Crystal & Symmetry & Case & Method & Remark & Result \\
\hline
Ag$_3$In$_7$Sn$_2$ & P3m1 & neutral Sn on the In site (site 2 of 7), 36-atom cell, from the pure elements & N12 & doubtful: it includes the strain energy of another functional's geometry & defect formation energy -0.10 eV \\
Ti3Ta2Al2C3 & R3m & Zn substituting for Al (next to 6 Al, 3 Ta and 3 Ti), 1 in 8 & SevenNet-l3i5 (machine-learned potential) & - & ΔE$_{sub}$ 0.53 eV \\
Y$_3$C$_2$ & R$\bar{3}$m & (11$\bar{2}$0) facet, 5.4 Å film & r2SCAN+SOC & - & surface energy γ 1.60 J/m2 \\
MgAgCl$_3$ & P2$_1$/m & - & PBEsol & - & electron effective mass 0.37 mₑ \\
VAu$_3$ & P4/nmm & (101) facet, 9.1 Å film & r2SCAN-L & - & work function Φ 4.68 eV \\
SrRhO6I & P312 & (11-20) surface, 5.2 Å film & BEEF-vdW & - & ionization potential (IP) 5.77 eV \\
MgPt$_6$Bi & P4/mmm & neutral vacancy on the Mg sublattice, 32-atom cell, from the pure elements & BEEF-vdW & doubtful: it includes the strain energy of another functional's geometry & defect formation energy 2.91 eV \\
YWN$_3$ & C2/m & (010) facet, 5.3 Å film & r2SCAN & - & theoretical energy gap 0.73 eV \\